Simulation summary

* α-Al2O3 (R-3c), interstitial Ni, charge +3, spin 1/2, about Ci symmetry, nucleus: O with 1 Ni at 1.85 Å and 4 Al at 1.91 to 2.17 Å, 1.85 Å from the atom with the most spin, mean of 2 alike: hybrid DFT (HSE06) local p-channel spin population (PAW-sphere projection) -0.005 electrons
* o-hafnia (Pca2₁, No. 29), substitutional Zr impurity at the Hf site neighboring a substitutional C impurity at the O site, charge -1, spin 1/2, on the O site with 4 Hf at a mean 2.18 Å, about C1 symmetry, nucleus: O with 3 Hf at 2.02 to 2.16 Å, 2.84 Å from the atom with the most spin: hybrid DFT (HSE06) (remark: this charge is never the stable one; the electron may be partly the host's own) local p-channel spin population (PAW-sphere projection) 0.012 electrons